First-principles data

| crystal | space group | system | method | remark | result |
|---|---|---|---|---|---|
| InGaZnO4 | P2/m | nitrogen substituting for oxygen next to magnesium substituting for zinc, cations ordered, O site, first shell of 2 Ga + 2 Zn with mean distance 1.99 Å, m_tot = 1 μB at q = +2 and 0 μB at q = +1, metastable (not lowest-energy) state at q = +1 | HSE06 | one charge is never the lowest (negative U); the pair isn't bound at some charges; such barriers missed their lab check, and real ones can be far lower | ΔEb for electron capture, q = +2 (classical, from potential energy curves along the configuration coordinate) 0.01 eV; Marcus electron-capture barrier, q = +2 0.01 eV; classical hole trapping barrier from configuration-coordinate potential energy curves, defect charge +1 before capture 0.01 eV; Marcus barrier height for hole trapping at the defect with charge +1 0.01 eV |
| bare Co(0001) surface | - | C atom (in C6H14N; bonded to H, N and 2 C; one of 2 alike) of the adsorbed product of the step SiH3(NiPr2) → SiH3* + NiPr2*, adsorbate coverage of 1.19 per nm² | r²SCAN on r²SCAN+rVV10 geometries | the product may have lower forms | Bader charge on C in the ground state 0.38 e; Q_Bader of C (final state, incl. core-hole charge) -0.70 e; number of electrons gained by the adsorbate on core-hole formation from Bader analysis, which overestimates the charge transfer 0.60 |
| rutile SnO2 | - | molybdenum substituting for tin, charge 0, spin 1, about C2h symmetry, nucleus: Sn with 6 O at 2.05 to 2.07 Å, 3.72 Å from the atom with the most spin, mean of 2 alike | DD-PBE0 on HSE06 geometries | - | spin density integrated over the atom's Voronoi cell 0.003 electrons |
| gas-phase dissociative electron attachment e⁻ + TeMePh → TePh⁻ + CH3 | - | - | r²SCAN-D4//ωB97X-D3(BJ) | not checked against measurements | 0 K thermochemical limit for the reaction -0.08 eV |
| the reaction Ru(acac)3(g) + 23/2 O3(g) → Ru(s) + 15 CO2(g) + 21/2 H2O(g) | - | acac: acetylacetonate | ωB97M-V with measured sublimation enthalpies | this method missed its lab check | enthalpy change of the reaction at 298 K -96.47 eV |
| interstitial H in non-crystalline In-Hf oxide of metal ratio In:Hf = 5:1 | - | 155-atom supercell, sample 2 | r2SCAN | a learned potential made the glass; not checked against measurements | all-O-site mean energy relative to the global minimum found, q = +1 0.70 eV; standard deviation of the energy over all O sites, charge +1 0.36 eV |
| Ge | Fd-3m | ordered alloy formed by replacing 1 out of every 8 Ge atoms with Sn, Ge7Sn (P-43m), uncharged cell | r2SCAN | good to about 1 Å³ | volume difference from the pure host crystal per tin atom 11.6 Å³ |
| SiH2I2 adsorbed on the Si-terminated (111) face of C54-type TiSi2 after preadsorption of 5.9 I atoms per nm² | - | in-plane cell area 1.36 nm² | rev-vdW-DF2 | the layer has a lower arrangement that the search missed | net Bader charge of the adsorbate 0.02 e; work function change upon adsorption, ΔΦ -0.15 eV; upper end of the adsorbate's harmonic vibrational spectrum 2196 cm⁻¹ |
| product complex of the gas-phase oxygen transfer Rh(EtCp) + N2O → RhO(EtCp) + N2 | - | in the S = 1 spin state | PBE0-D3(BJ)//ωB97X-D3(BJ) | not checked against measurements | enthalpy change from the free reactants at 298 K -230.2 kJ mol⁻¹ |
| reaction Ni(PF3)4(g) + SiH3Cl(g) → NiSi(s) + 4 PF3(g) + H2(g) + HCl(g) | - | - | ωB97M(2) with measured sublimation enthalpies and rev-vdW-DF2's formation energy of the solid | the same calculation in ωB97M-V missed its lab check | enthalpy change of the reaction at 298 K 3.28 eV |
| Al(CH3)2Cl on θ-CuAl2(101), Al/Cu termination | - | - | rev-vdW-DF2 | - | ZPE change on adsorption 0.01 eV; net Bader charge of the adsorbate -0.21 e; work-function difference between the surface with and without the adsorbate, one adsorbate per 1.41 nm² 0.09 eV; upper end of the adsorbate's harmonic vibrational spectrum 2996 cm⁻¹ |
| amorphous In-Ga mixed oxide with a molar In-to-Ga ratio of 2:1 | - | H atom (of a hydroxyl; nearest O at 0.989 and 1.67 Å; its O has In at 2.22 Å (which has 6 O), In at 2.24 Å (5 O), In at 2.41 Å (4 O)) at interstitial H (charge -1; as a hydroxyl; nearest metals Ga at 2.4 Å, In at 2.5 Å, In at 2.6 Å, In at 2.6 Å and In at 2.9 Å) | HSE06 on r²SCAN geometries | such values missed their lab check, which had only other elements; a learned potential made the glass; it may ionize in a larger cell; metals trap two of the electrons, and in HSE06 such forms are almost never as stable as charge +1 | ²H quadrupole coupling constant C_Q 0.217 MHz; ηQ 0.03 |